Q: What does PBE+D3 give for HgCaH3F [Amm2] (remark: doubtful: it includes the strain energy of another functional's geometry)?
A: The ΔHf is -0.67 eV/atom.

Task: estimate the DFT (LDA) result for HfSSe [P3m1].
Answer: ΔHf -1.53 eV/atom

Q: What does MACE-MPA-0 (machine-learned potential) give for ZrWS4 [I-4]?
A: The ΔHf is -0.66 eV/atom.

Task: estimate the BLYP result for PbSnBa2O6 [P4/mmm].
Answer: ΔHf -1.96 eV/atom

Q: What does vdW-DF give for MoVGeSi3 [Amm2]?
A: The ΔHf is -0.11 eV/atom.

Task: estimate the MACE-MPA-0 (machine-learned potential) result for BaGeO2S [P4/mmm].
Answer: ΔHf -1.54 eV/atom

Task: estimate the optB86b-vdW result for Mn3CoB2 [Fmm2] (remark: doubtful: it includes the strain energy of another functional's geometry).
Answer: ΔHf -0.36 eV/atom

Q: What does DFT-r2SCAN give for In2Sb2Se3Te3 [Imm2]?
A: The ΔHf is -0.19 eV/atom.

Task: estimate the DFT-PBEsol result for W2Ta2CN [P2/m].
Answer: ΔHf -0.47 eV/atom

Q: What does PET-OMAD-S+D3(BJ) (machine-learned potential) give for In3Ga3Se5Te [Cm]?
A: The ΔHf is -0.42 eV/atom.

Task: estimate the DFT-PBEsol result for WSnO5 [Pmn21] (remark: doubtful: it includes the strain energy of another functional's geometry).
Answer: ΔHf -1.75 eV/atom

Q: What does DFT-PBEsol give for GaTlAs2 [P4/mmm]?
A: The ΔHf is 0.09 eV/atom.